{"formula": "sphalerite TeZn", "case": "point defect Ag_Zn", "xc": "DD-RSH-CAM", "remark": "this charge state isn't settled", "Ag–Te nearest-neighbour bond length for charge +1 [angstrom]": 2.70, "off-center displacement of Ag (charge state +1) [angstrom]": 0.02, "Ag–Te nearest-neighbour bond length for charge 0 [angstrom]": 2.68, "off-center displacement of Ag (charge state 0) [angstrom]": 0.01, "Ag–Te nearest-neighbour bond length for charge -1 [angstrom]": 2.68, "off-center displacement of Ag (charge state -1) [angstrom]": 0.03}
{"formula": "rhombohedral GeTe", "case": "point defect Ag_Ge", "xc": "hybrid DFT (HSE06)", "Ag–Te nearest-neighbour bond length for charge -1 [angstrom]": 2.86, "off-center displacement of Ag (charge state -1) [angstrom]": 0.10}